| Compound | Space group | System | Theory | Remark | Result |
|---|---|---|---|---|---|
| HfZr₂(10-10) surface | No. 191 | d_slab = 12.9 Å | rMS-RPBEl | doubtful: it includes the strain energy of another functional's geometry | surface formation energy 2.00 J/m^2 |
| Au₄Ba₂Ga₃Sn | No. 21 | - | OFR2 | - | density of electronic states g(E) within roughly 0.4 eV on either side of the Fermi level 0.480 states/eV per atom |